Computed values

HSE06+BSE gives C10H6Al2F4N4 (C2/m) a ground-state direct-exciton binding energy of 1.560 eV, an energy of the lowest optically active exciton of 3.479 eV and a n at 589 nm including e–h interaction of 1.762.

GGA-PBEsol predicts that CsRbRuCl4Br2 (I-4m2) has an electronic density of states near the Fermi level (within about 0.2 eV) of 0.681 states/eV per atom, a spin polarization near the Fermi level of -99.93 %, a Hill shear modulus of 6.53 GPa, a Young's modulus (Voigt–Reuss–Hill average) of 16.73 GPa, an elastic stiffness constant C11 of 23.37 GPa and an elastic stiffness constant C12 of 6.67 GPa.

vdW-DF-cx predicts that Fe3Ni (P4/mmm) has a heat of formation of 0.0 eV atom⁻¹.

PET-MAD-S 1.6 (machine-learned potential) gives LiLuH4 (I41/a) a lowest optical-branch frequency at the BZ center (negative for an imaginary mode) of 117.9 cm-1.